GaAl<sub>6</sub>As<sub>7</sub> (space group I-4m2, No. 119); DFT-PBEsol; theoretical density 3.917 g cm⁻³; average nearest-neighbor distance 2.459 Å; a-axis lattice constant 4.018 Å; lattice parameter c 39.72 Å; mean distance between the arsenic site and the 4 closest atoms 2.459 Å
IrNiSi<sub>2</sub> (space group P4mm, No. 99); DFT (LDA); theoretical density 10.27 g cm⁻³; average nearest-neighbor distance 2.340 Å; a-axis lattice constant 3.184 Å; lattice parameter c 4.897 Å; mean distance between the iridium site and the 6 closest atoms 2.442 Å